1. monoclinic HfO2 (P21/c), N on O's site next to Sn on Hf's site, charge +2, at a 3-fold site of O, C1 symmetry: PBEsol at r²SCAN's lattice d(N–O) at the defect 1.391 Å